| Compound | Space group | System | Theory | Remark | γ_surf [J/m2] | measured |
|---|---|---|---|---|---|---|
| (110) BaSrPt surface | F-43m | 10.5 Å thick film | r2SCAN+SOC | doubtful: it includes the strain energy of another functional's geometry | 0.50 | - |
| CeN | Fm-3m | (110) surface, 3.5 Å film | optPBE-vdW | - | 1.34 | - |
| Fe5Co4 | I4/mmm | (100) surface, 8.4 Å film | EAM (force field) | - | 1.99 | - |
| (11-20) Ba2PdCuP2 surface | P-6m2 | 4.2 Å thick film | PBEsol | - | 0.84 | - |
| (101) Sc5Au4In surface | P4/mmm | 6.6 Å thick film | r2SCAN+SOC | doubtful: it includes the strain energy of another functional's geometry | 1.44 | - |
| (11-20) SrTiSb2 surface | R-3m | 4.1 Å thick film | WC | doubtful: it includes the strain energy of another functional's geometry | 0.65 | - |
| (001) SrPdIn surface | Pnma | 16.9 Å thick film | PET-OMat-S (machine-learned potential) | - | 0.68 | - |
| (001) VMoTaO6 surface | P-42_1m | 17.1 Å thick film | WC | doubtful: it includes the strain energy of another functional's geometry | 2.37 | - |
| (100) eta-AuSn4 surface | Ccce | 6.6 Å thick film | PET-MAD-S 1.6 (machine-learned potential) | - | 0.34 | - |
| LaPd2Sn2 | C2/m | (100) surface, 8.4 Å film | PBEsol | - | 1.17 | - |
| YCu2Ga2 | P4/nmm | (100) surface, 4.0 Å film | PET-OMat-S (machine-learned potential) | - | 1.18 | - |
| (11-20) In3GaP2Sb2 surface | R3m | 8.6 Å thick film | PET-MAD-S 1.6 (machine-learned potential) | - | 0.53 | - |
| (010) BaSrCdAs2 surface | Cmc2_1 | 8.7 Å thick film | HSE06 | - | 0.63 | - |
| (100) HgZnSe2 surface | Pna2_1 | 3.6 Å thick film | HSE06 | - | 0.17 | - |
| (001) V11Ir surface | Immm | 12.5 Å thick film | HSE06 | doubtful: it includes the strain energy of another functional's geometry | 2.98 | - |
| (001) BTO surface | P2_1/m | 18.9 Å thick film | r2SCAN+rVV10+SOC | doubtful: it includes the strain energy of another functional's geometry | 0.47 | - |
| (001) MoGaO3 surface | C2/c | 7.8 Å thick film | LDA | not the ground state; doubtful: it includes the strain energy of another functional's geometry | 0.64 | - |
| (010) LiCdInSe3 surface | Cm | 10.5 Å thick film | rMS-RPBEl | doubtful: it includes the strain energy of another functional's geometry | 0.25 | - |
| (001) rock-salt NaCl surface | - | 5.6 Å thick film | PBEsol | - | 0.16 | surface energy 0.3 J/m² ((001) face, extrapolated to 0 K, cleavage or contact angle) |
| (100) CdGaNO surface | Pca2_1 | 11.6 Å thick film | HISS | doubtful: it includes the strain energy of another functional's geometry | 1.29 | - |
| BaCaCdPAs | Cmc21 | (100) surface, 4.4 Å film | HSE06 | - | 0.74 | - |
| (110) Mg4AgIn5 surface | P4/mmm | 4.5 Å thick film | r2SCAN+SOC | doubtful: it includes the strain energy of another functional's geometry | 0.65 | - |
| (100) Ga2BAs3 surface | I-4m2 | 5.6 Å thick film | PBEsol | - | 0.80 | - |
| (010) Ca2Pd2Ga surface | C2/c | 5.6 Å thick film | HSE06 | doubtful: it includes the strain energy of another functional's geometry | 0.99 | - |
| (100) Fe13Si2 surface | C2/m | 11.3 Å thick film | HSEsol | doubtful: it includes the strain energy of another functional's geometry | 2.35 | - |
| (110) AgAuPdSn surface | F-43m | 18.4 Å thick film | BEEF-vdW | doubtful: it includes the strain energy of another functional's geometry | 0.56 | - |
| (101) Zr4AuAg surface | P4/mmm | 12.5 Å thick film | HSE06 | doubtful: it includes the strain energy of another functional's geometry | 1.94 | - |
| (10-10) Co3PtNi3 surface | P6_3/m | 11.5 Å thick film | r2SCAN+rVV10 | - | 2.70 | - |
| (100) LaGa3Al surface | I4mm | 6.7 Å thick film | r2SCAN+SOC | doubtful: it includes the strain energy of another functional's geometry | 0.73 | - |
| (11-20) Ta3W2Mo surface | P3m1 | 6.8 Å thick film | r2SCAN | - | 3.01 | - |
| (110) La3RhSe2 surface | I4/mmm | 12.1 Å thick film | HSE06 | doubtful: it includes the strain energy of another functional's geometry | 0.54 | - |
| LaHfRh2 | P4/mmm | (110) surface, 6.9 Å film | r2SCAN | - | 1.20 | - |